{"formula": "RbLaS2", "sg": "R-3m", "xc": "r2SCAN and r2SCAN+rVV10", "electronic permittivity": 4.34, "ionic permittivity": 7.12, "refractive index": 2.08, "birefringence": 0.234, "reflectance below the gap": 0.124, "electronic polarisability [Å³ per formula unit]": 15.3}
{"formula": "TbNi(SO4)(OH)3", "sg": "P2_12_12_1", "xc": "r2SCAN+U and HSE06", "electronic permittivity": 2.80, "ionic permittivity": 4.65, "refractive index": 1.67, "birefringence": 0.031, "reflectance below the gap": 0.063, "electronic polarisability [Å³ per formula unit]": 12.0}
{"formula": "Nb2Ru3Ge2", "sg": "R3m", "xc": "r2SCAN", "electronic permittivity": 27.5, "ionic permittivity": 28.4, "refractive index": 5.24, "birefringence": 0.108, "reflectance below the gap": 0.462, "electronic polarisability [Å³ per formula unit]": 23.8}
{"formula": "SrMg2Sb2", "sg": "P-3m1", "xc": "HSE06", "electronic permittivity": 8.56, "refractive index": 2.92, "birefringence": 0.007, "reflectance below the gap": 0.241, "electronic polarisability [Å³ per formula unit]": 25.7}
{"formula": "AgAlP2Se6", "sg": "C2", "xc": "HSE06", "electronic permittivity": 7.15, "refractive index": 2.67, "birefringence": 0.702, "reflectance below the gap": 0.208, "electronic polarisability [Å³ per formula unit]": 37.8}
{"formula": "1T-PtS2", "xc": "r2SCAN and r2SCAN+rVV10", "electronic permittivity": 14.9, "ionic permittivity": 1.28, "refractive index": 3.86, "birefringence": 1.031, "reflectance below the gap": 0.347, "electronic polarisability [Å³ per formula unit]": 11.0}
{"formula": "SnGeOF2", "sg": "C2/m", "xc": "r2SCAN and r2SCAN+rVV10", "electronic permittivity": 3.99, "ionic permittivity": 8.20, "refractive index": 2.00, "birefringence": 0.155, "reflectance below the gap": 0.111, "electronic polarisability [Å³ per formula unit]": 10.2}
{"formula": "BaNdGaO4", "sg": "P212121", "xc": "HSE06", "electronic permittivity": 3.87, "refractive index": 1.97, "birefringence": 0.014, "reflectance below the gap": 0.106, "electronic polarisability [Å³ per formula unit]": 12.1}
{"formula": "ScIn2CrS6", "sg": "R3", "xc": "r2SCAN and PBEsol+U", "electronic permittivity": 10.4, "ionic permittivity": 10.3, "refractive index": 3.23, "birefringence": 0.028, "reflectance below the gap": 0.278, "electronic polarisability [Å³ per formula unit]": 37.3}
{"formula": "Ba2CdSe3", "sg": "Pnma", "xc": "r2SCAN and r2SCAN+rVV10", "electronic permittivity": 5.61, "ionic permittivity": 6.80, "refractive index": 2.37, "birefringence": 0.039, "reflectance below the gap": 0.165, "electronic polarisability [Å³ per formula unit]": 26.9}
{"formula": "BaAlSi4O3N5", "sg": "Cmc2_1", "xc": "HSE06", "electronic permittivity": 3.37, "refractive index": 1.84, "birefringence": 0.085, "reflectance below the gap": 0.087, "electronic polarisability [Å³ per formula unit]": 19.0}
{"formula": "SrNiF6", "sg": "R-3m", "xc": "r2SCAN+U", "remark": "has imaginary modes", "electronic permittivity": 2.97, "refractive index": 1.72, "birefringence": 0.102, "reflectance below the gap": 0.071, "electronic polarisability [Å³ per formula unit]": 9.15, "highest polar longitudinal frequency [cm-1]": 694}
{"formula": "ZnIn2TeS3", "sg": "P1", "xc": "r2SCAN and r2SCAN+rVV10", "electronic permittivity": 6.42, "ionic permittivity": 3.46, "refractive index": 2.53, "birefringence": 0.043, "reflectance below the gap": 0.188, "electronic polarisability [Å³ per formula unit]": 28.1}
{"formula": "Zn2GaO2N", "sg": "Cmc21", "xc": "HSE06", "electronic permittivity": 4.25, "refractive index": 2.06, "birefringence": 0.037, "reflectance below the gap": 0.120, "electronic polarisability [Å³ per formula unit]": 8.71}
{"formula": "MgMoF6", "sg": "R-3", "xc": "HSE06", "electronic permittivity": 2.21, "refractive index": 1.49, "birefringence": 0.011, "reflectance below the gap": 0.038, "electronic polarisability [Å³ per formula unit]": 7.27}
{"formula": "SbOF3", "sg": "P-1", "xc": "r2SCAN and r2SCAN+rVV10", "electronic permittivity": 2.30, "ionic permittivity": 3.24, "refractive index": 1.52, "birefringence": 0.106, "reflectance below the gap": 0.042, "electronic polarisability [Å³ per formula unit]": 5.52}